DFT results

Calculations on MgPtSi (space group P4/nmm) with OFR2 yield an atomic volume of 16.9 A^3/atom. Calculations on F$_{6}$PtZr (space group R-3) with SevenNet-0 (machine-learned potential) (remark: doubtful: it relaxed to a cell whose proportions differ from the given one's by over 8%) yield a bulk modulus B of 20 GPa.